| Formula | Symmetry | Method | V/N [Å³/atom] |
|---|---|---|---|
| Ca2Tl2N | No. 164 | r2SCAN | 24 |
| Fe2Co3Ni4 | C2/m | r2SCAN | 11 |
| CaY5Ag6 | Cmmm | r2SCAN | 24 |
| TaCo2Ru | No. 123 | r2SCAN | 13 |
| LaMgIn3 | I-4m2 | r2SCAN | 27 |
| Cs2RbInSb2 | No. 72 | r²SCAN+rVV10 | 44 |
| Pd7SnAs2Te2 | No. 139 | r2SCAN | 19 |
| Y2CoNiSi4 | No. 38 | r2SCAN | 16 |
| HfFeIrIn | No. 216 | r2SCAN | 17 |
| Li3CeY2S6 | C2/m | r2SCAN | 21 |
| NiPt3Ge4 | No. 6 | r2SCAN | 16 |
| B1 americium nitride | - | r2SCAN | 16 |
| Na2Ni(CO3)2 | R-3 | r²SCAN+U | 10 |
| Rb2HfBr2Cl4 | No. 139 | r²SCAN+rVV10 | 30 |
| Ti5VC3 | Cmmm | r2SCAN | 13 |
| CsInMo2O8 | No. 164 | r2SCAN | 20 |
| CaMg3Cu2 | P6/mmm | r2SCAN | 21 |
| Mg3Pt2Si4 | No. 12 | r2SCAN | 17 |
| PtAl3 | No. 63 | r2SCAN | 16 |
| Ba5Ge2Br2 | No. 64 | r²SCAN+rVV10 | 39 |
| WMoTeSe3 | No. 156 | r²SCAN+rVV10 | 22 |
| Ca2IrCuAl | No. 44 | r2SCAN | 21 |
| Tl3Ge2Cl7 | No. 139 | r²SCAN+rVV10 | 29 |
| Na2Cu2F5 | No. 12 | r2SCAN | 13 |
| HfCr6Ga6 | No. 44 | r2SCAN | 16 |
| Na3LaCe2S6 | C2/m | r²SCAN+rVV10 | 25 |
| La6AgSe5 | No. 12 | r²SCAN+rVV10 | 29 |
| InGaSn5 | No. 123 | r2SCAN | 27 |
| NaLiWS4 | No. 63 | r²SCAN+rVV10 | 24 |
| NiIrCuGe | No. 216 | r2SCAN | 13 |
| Y2ZnGa | No. 225 | r2SCAN | 23 |
| CaZrP2 | No. 166 | r2SCAN | 21 |